Crystal, Case, Functional, Mean distance to the closest neighbouring atom [angstrom], Shortest W–neighbor distance in the first coordination shell [angstrom], Longest W–neighbour distance in the first coordination sphere [angstrom]
β-P2W, applied [010]–[100] shear of +4.5%, r2SCAN meta-GGA, 2.256, 2.452, 2.522